First-principles data

formula, space group, system, method, remark, solution energy referenced to the solute's elemental chemical potential [eV]
cubic NbO, Pm-3m, dilute Co impurity, r2SCAN, it replaces Nb; with a chemical potential of -0.38 eV for the replaced atom, 1.54